Simulation summary

crystal; space group; functional; remark; result
SbTeBr; Pnma; r2SCAN+D4; -; "wavenumber of the most intense Raman band 51 cm^-1; Raman efficiency of the most intense line above 50 cm⁻¹ 13560.1 10⁻⁹ per cm and steradian; total Raman scattering efficiency above 50 cm⁻¹ (excluding LO modes) 55074.0 10⁻⁹ per cm and steradian; area fraction of the most intense Raman band among all bands above 50 cm⁻¹ (excluding longitudinal modes) 25 %; maximum phonon frequency ω_max at the Gamma point (no NAC) 180 cm^-1"
Sn2Cs3Sb2Br; I4cm; r2SCAN+rVV10; with a line 85% as strong at 146 cm⁻¹; wavenumber of the most intense Raman band 112 cm^-1
Hg2LuNaO4; Pmma; r2SCAN; -; "wavenumber of the most intense Raman band 688 cm^-1; Raman efficiency of the most intense line above 50 cm⁻¹ 1811.0 10⁻⁹ per cm and steradian; total Raman scattering efficiency above 50 cm⁻¹ (excluding LO modes) 2498.9 10⁻⁹ per cm and steradian; area fraction of the most intense Raman band among all bands above 50 cm⁻¹ (excluding longitudinal modes) 72 %; maximum phonon frequency ω_max at the Gamma point (no NAC) 753 cm^-1"
LiCs2AsO4; Cmc2_1; r2SCAN; -; "wavenumber of the most intense Raman band 818 cm^-1; Raman efficiency of the most intense line above 50 cm⁻¹ 29.6 10⁻⁹ per cm and steradian; total Raman scattering efficiency above 50 cm⁻¹ (excluding LO modes) 184.5 10⁻⁹ per cm and steradian; area fraction of the most intense Raman band among all bands above 50 cm⁻¹ (excluding longitudinal modes) 16 %; maximum phonon frequency ω_max at the Gamma point (no NAC) 845 cm^-1"